DFT results

Experimentally, bulk Sb2Se3 (Pnma) has a band gap of 1.15 eV.
Q: What does HSE06@PBE give for an ultrathin sheet of Sb₂Se₃ (Pnma) (2-layer-thick film)?
A: The theoretical Eg is 1.19 eV.

Q: What does r2SCAN give for the (010) facet of PdTeSe (P2₁/c) (6.4 Å thick film)?
A: The theoretical Eg is 0.00 eV.

Task: estimate the rVV10 result for ThTe3 (P21/m).
Answer: theoretical Eg 0.32 eV

Task: estimate the HSE06@PBE result for AlGaIn₂N₄ (P3m1).
Answer: theoretical Eg 1.37 eV